- Na2HgSiS4 (I-42m): r²SCAN lowest q = 0 optical phonon frequency ν$_{opt}$ (minus sign if imaginary) 45.02 1/cm
- Mo$_{2}$GaC (P$\bar{6}$m2): GGA-PBEsol lowest q = 0 optical phonon frequency ν$_{opt}$ (minus sign if imaginary) 118.8 1/cm, basal-plane ρ$_{e}$-ph at 300 K 19.96 uOhm cm, e-ph resistivity at 300 K (I ∥ c) 53.48 uOhm cm, electron-phonon coupling constant λ 0.519, electron mean free path (EMFP) at 300 K 4.969 nm
- CaMnS$_{2}$O$_{8}$ (C2/m): r²SCAN (remark: doubtful: two programs disagree under PBEsol) lowest q = 0 optical phonon frequency ν$_{opt}$ (minus sign if imaginary) -40.31 1/cm
- TiIrAgCu (F$\bar{4}$3m): PET-OMAD-S (machine-learned potential) lowest q = 0 optical phonon frequency ν$_{opt}$ (minus sign if imaginary) 124.7 1/cm
- ZrMn$_{2}$O$_{6}$ (P$\bar{3}$1m): r²SCAN (remark: not the ground state) lowest q = 0 optical phonon frequency ν$_{opt}$ (minus sign if imaginary) 197.7 1/cm
- cubic TiS$_{2}$: r²SCAN (remark: doubtful) lowest q = 0 optical phonon frequency ν$_{opt}$ (minus sign if imaginary) -53.48 1/cm
- SrCaO2 (P4/mmm): LDA lowest q = 0 optical phonon frequency ν$_{opt}$ (minus sign if imaginary) 148.7 1/cm
- SrSF$_{6}$ (C2): PET-MAD-S 1.6+D3(BJ) (machine-learned potential) lowest q = 0 optical phonon frequency ν$_{opt}$ (minus sign if imaginary) 61.45 1/cm
- VFe$_{3}$ (Pm$\bar{3}$m): LDA lowest q = 0 optical phonon frequency ν$_{opt}$ (minus sign if imaginary) 204.1 1/cm
- CaCu$_{2}$SiSe$_{4}$ (I$\bar{4}$2m): HSE06 lowest q = 0 optical phonon frequency ν$_{opt}$ (minus sign if imaginary) 42.63 1/cm
- AgInC$_{4}$P$_{2}$N$_{2}$ (Cmm2): PET-OMAD-S (machine-learned potential) lowest q = 0 optical phonon frequency ν$_{opt}$ (minus sign if imaginary) 48.60 1/cm
- Nb$_{5}$Mo$_{3}$ (P4/mmm), under an applied pressure of 6 GPa: GGA-PBEsol lowest q = 0 optical phonon frequency ν$_{opt}$ (minus sign if imaginary) 61.59 1/cm
- ordered Sr$_{0.5}$Ca$_{0.5}$I$_{2}$ (P2/m), +1% (100) biaxial strain: SevenNet-0+D3(BJ) (machine-learned potential) lowest q = 0 optical phonon frequency ν$_{opt}$ (minus sign if imaginary) 33.51 1/cm
- PtS (P42/m), +0.75% biaxial strain in the (001) plane: HSE06 lowest q = 0 optical phonon frequency ν$_{opt}$ (minus sign if imaginary) 84.90 1/cm
- Hf$_{2}$WSb (P4/mmm): GGA-PBEsol lowest q = 0 optical phonon frequency ν$_{opt}$ (minus sign if imaginary) 91.71 1/cm, basal-plane ρ$_{e}$-ph at 300 K 41.76 uOhm cm, e-ph resistivity at 300 K (I ∥ c) 20.11 uOhm cm, electron-phonon coupling constant λ 0.552, electron mean free path (EMFP) at 300 K 3.951 nm
- Sc$_{4}$Au$_{3}$In (R$\bar{3}$m), under an applied pressure of 3 GPa: MACE-MPA-0 (machine-learned potential) lowest q = 0 optical phonon frequency ν$_{opt}$ (minus sign if imaginary) 24.27 1/cm
- HfPtPdCu (I-4m2): PET-MAD-S 1.6 (machine-learned potential) lowest q = 0 optical phonon frequency ν$_{opt}$ (minus sign if imaginary) 123.7 1/cm
- ordered AlP$_{0.75}$As$_{0.25}$ (P$\bar{4}$m2), -0.8% [100] uniaxial strain: GGA-PBEsol lowest q = 0 optical phonon frequency ν$_{opt}$ (minus sign if imaginary) 91.03 1/cm, κ$_{l}$,avg (300 K) 41.23 W/m-K, lattice contribution to the thermal conductivity normal to the c axis at 300 K 46.27 W/m-K, c-axis κ$_{lat}$ at 300 K 31.14 W/m-K, average lattice thermal conductivity of the isotopically pure crystal at 300 K 41.23 W/m-K
- ordered Mg$_{0.25}$Cd$_{0.75}$S (Pmm2): GGA-PBEsol lowest q = 0 optical phonon frequency ν$_{opt}$ (minus sign if imaginary) 46.46 1/cm, relative permittivity ε$_{r}$ (electronic contribution, averaged over directions) 5.642, directionally averaged long-wavelength refractive index 2.375
- BaPt$_{2}$Zn$_{3}$ (P6/mmm): HSE06 lowest q = 0 optical phonon frequency ν$_{opt}$ (minus sign if imaginary) 67.32 1/cm
- PdAuZn (I4mm): LDA lowest q = 0 optical phonon frequency ν$_{opt}$ (minus sign if imaginary) 110.7 1/cm
- Ag2ZrCl6 (R-3): LDA lowest q = 0 optical phonon frequency ν$_{opt}$ (minus sign if imaginary) 35.84 1/cm
- SiBiTe$_{3}$ (P$\bar{3}$1m): LDA lowest q = 0 optical phonon frequency ν$_{opt}$ (minus sign if imaginary) 22.98 1/cm
- RaSrSTe (R3m): optPBE-vdW lowest q = 0 optical phonon frequency ν$_{opt}$ (minus sign if imaginary) 66.01 1/cm
- D022 TaNi$_{3}$: HSE06 lowest q = 0 optical phonon frequency ν$_{opt}$ (minus sign if imaginary) 163.2 1/cm
- ordered Ge$_{0.25}$Si$_{0.75}$ (P$\bar{3}$m1): r²SCAN lowest q = 0 optical phonon frequency ν$_{opt}$ (minus sign if imaginary) 69.59 1/cm
- SrCO$_{3}$ (R3m), +2% [1$\bar{1}$00] uniaxial strain: HSE06 lowest q = 0 optical phonon frequency ν$_{opt}$ (minus sign if imaginary) 80.69 1/cm
- ordered Zn$_{0.5}$Cd$_{0.5}$O (P4/mmm): MACE-MPA-0 (machine-learned potential) lowest q = 0 optical phonon frequency ν$_{opt}$ (minus sign if imaginary) -99.31 1/cm
- Ga$_{2}$AlN$_{3}$ (Cmc2$_{1}$): r²SCAN lowest q = 0 optical phonon frequency ν$_{opt}$ (minus sign if imaginary) 158.8 1/cm, κ$_{l}$,avg (300 K) 119.8 W/m-K, average lattice thermal conductivity of the isotopically pure crystal at 300 K 127.1 W/m-K
- trigonal K$_{2}$SiH$_{6}$: LDA lowest q = 0 optical phonon frequency ν$_{opt}$ (minus sign if imaginary) 125.9 1/cm, relative permittivity ε$_{r}$ (electronic contribution, averaged over directions) 3.668, directionally averaged long-wavelength refractive index 1.915, n$_{e}$ − n$_{o}$ -0.063
- RbInTe$_{2}$ (I4/mcm): r²SCAN lowest q = 0 optical phonon frequency ν$_{opt}$ (minus sign if imaginary) 48.47 1/cm, κ$_{l}$,avg (300 K) 1.160 W/m-K, lattice contribution to the thermal conductivity normal to the c axis at 300 K 0.688 W/m-K, c-axis κ$_{lat}$ at 300 K 2.103 W/m-K, average lattice thermal conductivity of the isotopically pure crystal at 300 K 1.167 W/m-K
- AlB$_{6}$N$_{4}$P$_{3}$ (R3m), +3% (0001) biaxial strain: r²SCAN lowest q = 0 optical phonon frequency ν$_{opt}$ (minus sign if imaginary) 104.4 1/cm